compound & symmetry & system & theory & remark & result \\
\hline
tetragonal Pb2Sn2S3Se & P4mm & (110) facet, film thickness 11.7 Å & DFT (LDA) & doubtful: it includes the strain energy of another functional's geometry & surface formation energy 0.3 J m⁻² \\
MoMnGaN & P-3m1 & neutral Mn-on-Ga antisite, 32-atom cell & AM05 & - & near-Fermi-level density of states (DOS, window half-width ≈ 0.4 eV) 0.664 states/eV per atom; spin polarisation near the Fermi level -20.15 %; net μ_spin per cell 17.47 μ_B; maximum atom-resolved spin moment 3.180 μ_B \\